Simulation summary

Al₂O₄V (Imma) / r2SCAN+U / bulk modulus 216 GPa
AcLiN (P4/nmm) / r2SCAN+rVV10 / bulk modulus 50 GPa
Br₃FU (C2/m) / r2SCAN+rVV10 / bulk modulus 14 GPa
As₂BaO₆ (C2/c) / r2SCAN+rVV10 / bulk modulus 75 GPa
CeAu2Al2 (P4/nmm) / r²SCAN / bulk modulus 101 GPa
OSc (Pmmn) / r²SCAN / bulk modulus 135 GPa
Ca₂Pd₂Si (C2/c) / r2SCAN+rVV10 / bulk modulus 73 GPa
As₃BaRh₅ (Cmcm) / r²SCAN / bulk modulus 148 GPa
C₃La₂N₆ (C2/m) / r2SCAN+rVV10 / bulk modulus 92 GPa
YZr (Pbcm) / r²SCAN / bulk modulus 54 GPa
Ca₄Ge₃Ni₄ (Cmcm) / r²SCAN / bulk modulus 74 GPa
BLiO₄Si (I4̄) / r2SCAN+rVV10 / bulk modulus 109 GPa
As₂PbSn₂ (R3̄m) / r2SCAN+rVV10 / bulk modulus 53 GPa
GaN₄Ti₈ (I4/m) / DFT-LDA / bulk modulus 193 GPa
RhV (Cmmm) / r²SCAN / bulk modulus 226 GPa
GeN₃Ti₄ (P6₃/mmc) / r²SCAN / bulk modulus 225 GPa
C₆Nb₅Ta (C2/m) / r²SCAN / bulk modulus 316 GPa
Ac₂Al₃Si (Pmm2) / r²SCAN / bulk modulus 68 GPa
Ba₃Nb₄O₁₂ (Im3̄m) / r²SCAN / bulk modulus 192 GPa
Ag₁₆Ge₈Hg₇NbS₃₂ (P1) / r²SCAN / bulk modulus 54 GPa
Fe₂Ga₃ (P3̄m1) / r²SCAN / bulk modulus 108 GPa
CuF₆Sr₂ (Cmce) / r2SCAN+U+rVV10 / bulk modulus 76 GPa
Cr₄GeS₈ (F4̄3m) / r²SCAN / bulk modulus 63 GPa
Nb₄O₃₂PdSr₂₃ (Cm) / r²SCAN / bulk modulus 88 GPa